{"formula": "elementary step CH₂N* + * → CH₂* + N* on TaSi₂(101̄2) with Si termination", "xc": "RPBE//rev-vdW-DF2", "remark": "not checked against measurements; the surface itself rearranges", "ΔE_rxn (species adsorbed separately) [eV]": -0.45}